Simulation summary

According to r2SCAN+rVV10, C12H11NO3S2 in #2 has a formation energy relative to the convex hull of 232 meV/atom, a cohesive energy Ec of 4.93 eV/atom and a density of 1.66 g/cm³.
At the hybrid DFT (HSE06) level, As4Te3 in #166 shows a calculated energy gap including spin-orbit interaction of 0.00 eV.
At the DFT (r2SCAN) level, Ba2Ag2Zn in #12 shows a dNN(Ag–Zn) of 2.69 Å and a dNN(Ba–Ag) of 3.39 Å.
According to r2SCAN+rVV10 shifted to the HSE06 gap, CuIn5Se8 in #111 has a no(589 nm) of 2.91 and a refractive index n in the crystallographic c direction at λ = 589 nm of 3.08.
According to r2SCAN+rVV10, AgUBr6 in #5 has an electron band mass of 14.00 m_0.
At the DFT (r2SCAN) level, C3H9Br2N in P21/c shows a r2SCAN Eg w/o SOC of 4.82 eV.
According to DFT (r2SCAN), Mg3Zn2In in #65 has a calculated VBM–CBM gap of 0.0 eV.
According to r2SCAN+rVV10, PbN2Cl2 in #12 has a Bader partial charge averaged over Pb sites of 1.34 e, a Bader partial charge averaged over N sites of -0.01 e and a Bader partial charge averaged over Cl sites of -0.66 e.
At the DFT (r2SCAN) level, Ni2Pt3Cu3 in Immm shows an avg. Bader vol. (Ni) of 10.5 Å³, an avg. Bader vol. (Pt) of 16.9 Å³ and an avg. Bader vol. (Cu) of 10.3 Å³.
According to r2SCAN+rVV10, K2AgCaCl5 in #36 has a mean atomic volume of 26 Å³/atom.
At the DFT (r2SCAN) level, Y2IrPd3Ge4 in #115 shows an interband ε2 at 3 eV of 9.3 and an interband ε2 at 5 eV of 7.8.
At the DFT (r2SCAN) level, Pt2AuIn in #123 shows an interband ε2 at 3 eV of 12 and an interband ε2 at 5 eV of 6.6.